DFT results

When Ta diffusion along the (10-13)[1-210] symmetric tilt grain boundary in hcp Ru is calculated with RPBE (remark: the same calculation in r2SCAN missed its lab check), the segregation energy from its most stable site in bulk Ru (negative if bound) is -0.54 eV.

We ran PBEsol on W diffusion along the coincidence interface of Ru(0001) with bcc Ta(110) (matched at 6:5 surface cells, rotated by 19.5°, Ta strained by 0.2% and -1.8%) (remark: the same calculation in r2SCAN missed its lab check; an idealized interface; metastable, as the host can rebuild around the defect) and found that its segregation energy from its most stable site in bulk Ru (negative if bound) is -0.11 eV.